r2SCAN gives a C vacancy with added 3 H near the interface of SiO2 on the polar faces of 4H-SiC (3.8 Å into the 4H-SiC from interface 1, the Si face, (0001), of 4H-SiC against SiO2) (remark: one site in one model; not checked against measurements) a binding energy (positive if bound) relative to 3 separate atoms of interstitial H 7.0 Å into the 4H-SiC (Fermi level at the VBM of 4H-SiC) of 2.76 eV, a binding energy (positive if bound) relative to 3 separate atoms of interstitial H 7.0 Å into the 4H-SiC (Fermi level at mid-gap of 4H-SiC) of 7.64 eV and a binding energy (positive if bound) relative to 3 separate atoms of interstitial H 7.0 Å into the 4H-SiC (Fermi level at the CBM of 4H-SiC) of 3.58 eV.